DFT results

| Crystal | Case | Functional | Remark | Result |
|---|---|---|---|---|
| amorphous ternary oxide containing gallium and zinc in a mole ratio of 1 to 1 | Ga atom (with a share of the trapped electrons; neighbours O at 1.85, 1.88 and 2.09 Å; nearest metal Ga at 2.52 Å; 1.67 Å from the defect) at an O vacancy holding one H (charge -1; as H on metal; the missing O was bonded to 2 Ga and 1 Zn; nearest metals Ga at 1.2 Å, Ga at 1.7 Å, Zn at 2.7 Å, Ga at 3.5 Å and Zn at 3.6 Å) | HSE06 on r2SCAN geometries | such values missed their lab check; a learned potential made the glass; metals trap two of the electrons | C_Q (e²qQ/h) of ⁷¹Ga 29.2 MHz; quadrupolar asymmetry parameter η_Q 0.60 |
| amorphous In-Ga oxide (In:Ga = 1:2) | Ga atom (neighbours O at 1.95, 1.97, 1.98 and 2.12 Å; H at 1.59 Å; nearest metal Ga at 3.02 Å; 1.59 Å from the defect) at an O vacancy holding two H (charge 0; as two H on metals; the missing O was bonded to 3 Ga; nearest metals Ga at 1.9 Å, Ga at 2.3 Å, Ga at 2.4 Å, Ga at 2.9 Å and Ga at 3.0 Å) | LAK on r2SCAN geometries | such values missed their lab check; a learned potential made the glass | C_Q (e²qQ/h) of ⁷¹Ga -23.6 MHz; quadrupolar asymmetry parameter η_Q 0.64 |
| Ga2O3 (amorphous) | Ga atom (with a share of the trapped electrons; neighbours O at 1.86, 1.97 and 1.97 Å; nearest metal Ga at 2.62 Å; 1.56 Å from the defect) at an O vacancy (charge 0; the missing O was bonded to 3 Ga; nearest metals Ga at 1.6 Å, Ga at 1.7 Å, Ga at 1.8 Å, Ga at 3.2 Å and Ga at 3.4 Å) | r2SCAN | such values missed their lab check; a learned potential made the glass | C_Q (e²qQ/h) of ⁷¹Ga -21.9 MHz; quadrupolar asymmetry parameter η_Q 0.65 |
| amorphous ternary oxide containing gallium and zinc in a mole ratio of 1 to 2 | Ga atom (bonded to 4 O; 3.70 Å from the defect) at an O vacancy with one H 2.4 Å away (charge -1; as H on metal; the missing O was bonded to 1 Ga and 3 Zn; the metals nearest to the vacant site are Zn at 1.6 Å, Ga at 1.8 Å, Zn at 2.0 Å, Zn at 2.5 Å and Zn at 3.5 Å) | HSE06 on r2SCAN geometries | such values missed their lab check; a learned potential made the glass; metals trap two of the electrons, and in HSE06 such forms are almost never as stable as charge +1 | C_Q (e²qQ/h) of ⁷¹Ga -21.2 MHz |
| amorphous ternary oxide containing gallium and zinc in a mole ratio of 5 to 1 | Ga atom (with a share of the trapped electrons; neighbours O at 1.86, 1.88 and 1.90 Å; nearest metal Ga at 2.40 Å; 2.78 Å from the defect) at interstitial H (charge -1; as a hydroxyl; nearest metals Ga at 2.5 Å, Ga at 2.8 Å, Ga at 2.8 Å, Ga at 2.8 Å and Zn at 3.2 Å) | HSE06 on r2SCAN geometries | such values missed their lab check; a learned potential made the glass; metals trap two of the electrons | C_Q (e²qQ/h) of ⁷¹Ga -28.0 MHz; quadrupolar asymmetry parameter η_Q 0.26 |
| amorphous Ga-Zn oxide (Ga:Zn = 2:1) | Ga atom (bonded to 4 O; 3.54 Å from the defect) at an O vacancy with one H 2.0 Å away (charge -1; as H on metal; the missing O was bonded to 2 Ga and 2 Zn; the metals nearest to the vacant site are Ga at 1.5 Å, Zn at 1.6 Å, Ga at 2.0 Å, Zn at 2.7 Å and Zn at 2.8 Å) | HSE06 on r2SCAN geometries | such values missed their lab check; a learned potential made the glass; metals trap two of the electrons; the sign means little, as η is near 1 | C_Q (e²qQ/h) of ⁷¹Ga -12.7 MHz |
| amorphous ternary oxide containing gallium and zinc in a mole ratio of 1 to 5 | Ga atom (bonded to 5 O at 1.89 to 2.11 Å), defect-free, melt-quenched sample 6 | LAK on r2SCAN geometries | such values missed their lab check; a learned potential made the glass; the sign means little, as η is near 1 | C_Q (e²qQ/h) of ⁷¹Ga -23.6 MHz |
| a-In–Ga–Zn–O with cation ratio In:Ga:Zn = 1:4:1 | Ga atom (bonded to 4 O; 3.51 Å from the defect) at an O vacancy (charge 0; the missing O was bonded to 3 Ga; nearest metals Ga at 1.5 Å, Ga at 1.7 Å, Ga at 2.5 Å, Ga at 3.3 Å and Ga at 3.5 Å) | HSE06 on r2SCAN geometries | such values missed their lab check; a learned potential made the glass | C_Q (e²qQ/h) of ⁷¹Ga 22.3 MHz |